r²SCAN-L gives Pt6AgAu (space group P4/mmm) (-3% biaxial strain in the (001) plane) a volume of 16 Å³ per atom.
r²SCAN+rVV10 predicts that molybdenum(IV) selenide (space group C2/m) has a volume of 21 Å³ per atom.